First-principles data

At the CCSD(T)//ωB97X-D3(BJ) level, the loss of H2O from Ru(CO)3(OH2) to give Ru(CO)3 in the gas phase (remark: not checked against measurements; some of this molecule's thresholds have a large triples correction) shows an energy required to break the bond at T = 0 K of 0.99 eV.

At the B2GP-PLYP-D3(BJ)//ωB97X-D3(BJ) level, the loss of C6H6 from Fe(C6H6)(C4H6) to give Fe(C4H6) in the gas phase (ligand: butadiene) (remark: not checked against measurements; the double hybrid and the other functionals disagree) shows an energy required to break the bond at T = 0 K of 3.38 eV.

According to PBE0-D3(BJ)//ωB97X-D3(BJ), the gas-phase dissociation Ru(NH2)(hfac)(CO)2 → Ru(hfac)(CO)2 + NH2 (hfac: hexafluoroacetylacetonato) (remark: not checked against measurements) has an energy required to break the bond at T = 0 K of 2.12 eV.

At the PBE0-D3(BJ)//ωB97X-D3(BJ) level, the gas-phase dissociation Hf(CF3)(NMe2)3 → Hf(CF3)(NMe2)2 + NMe2 (remark: not checked against measurements) shows an energy required to break the bond at T = 0 K of 4.21 eV.

According to CCSD(T)//ωB97X-D3(BJ), the gas-phase dissociation NiCpF → NiCp + F (remark: not checked against measurements) has an energy required to break the bond at T = 0 K of 5.24 eV.

According to B2GP-PLYP-D3(BJ)//ωB97X-D3(BJ), the gas-phase dissociation BCl2(iPr-amd) → BCl(iPr-amd) + Cl (iPr-amd: N,N'-diisopropylacetamidinato) (remark: not checked against measurements) has an energy required to break the bond at T = 0 K of 4.45 eV.

At the PBE0-D3(BJ)//ωB97X-D3(BJ) level, the gas-phase dissociation Ge(dmae)2 → Ge(dmae) + dmae (dmae: 2-dimethylaminoethoxo) (remark: not checked against measurements) shows an energy required to break the bond at T = 0 K of 3.83 eV.

At the CCSD(T)//ωB97X-D3(BJ) level, the isolated-molecule dissociation Nb(vinyl)Cl4 → NbCl4 + C2H3 (remark: not checked against measurements; some of this molecule's thresholds have a large triples correction) shows an energy required to break the bond at T = 0 K of 2.07 eV.

At the r2SCAN-D4//ωB97X-D3(BJ) level, the gas-phase dissociation YCl3(NMe3) → YCl2(NMe3) + Cl (remark: not checked against measurements) shows an energy required to break the bond at T = 0 K of 5.70 eV.

According to PBE0-D3(BJ)//ωB97X-D3(BJ), the gas-phase dissociation Te(OH)(OtBu) → Te(OtBu) + OH (remark: not checked against measurements) has an energy required to break the bond at T = 0 K of 2.77 eV.

At the ωB97M-V//ωB97X-D3(BJ) level, the gas-phase dissociation ScCl3(PMe3) → ScCl3 + PMe3 (remark: not checked against measurements) shows an energy required to break the bond at T = 0 K of 1.54 eV.

According to PBE0-D3(BJ)//ωB97X-D3(BJ), the gas-phase dissociation NbPhF4 → NbPhF3 + F (remark: not checked against measurements) has an energy required to break the bond at T = 0 K of 5.24 eV.

According to CCSD(T)//ωB97X-D3(BJ), the gas-phase dissociation Si(OMe)2(OEt) → Si(OMe)(OEt) + OCH3 (remark: not checked against measurements) has an energy required to break the bond at T = 0 K of 2.85 eV.

At the ωB97M-V//ωB97X-D3(BJ) level, the gas-phase dissociation NbPhCl4 → NbPhCl3 + Cl (remark: not checked against measurements) shows an energy required to break the bond at T = 0 K of 2.99 eV.

According to CCSD(T)//ωB97X-D3(BJ), the gas-phase dissociation SbH2(OtBu) → SbH2 + OtBu (remark: not checked against measurements) has an energy required to break the bond at T = 0 K of 2.82 eV.

According to PBE0-D3(BJ)//ωB97X-D3(BJ), the gas-phase dissociation Al(OH)(Me-amd)2 → Al(Me-amd)2 + OH (Me-amd: N,N'-dimethylacetamidinato) (remark: not checked against measurements) has an energy required to break the bond at T = 0 K of 5.42 eV.